With r2SCAN, we obtain for GaSn (space group Pmmn) an interband ε2 (3 eV) of 11 and an interband ε2 (5 eV) of 2.2. Calculations on Sc2RhZn16 (space group R3m) with r2SCAN yield a states at the Fermi level per eV per atom of its element (Sc 3d) of 1.43, a states at the Fermi level per eV per atom of its element (Rh 4d) of 0.64 and a states at the Fermi level per eV per atom of its element (Zn 3d) of 0.010.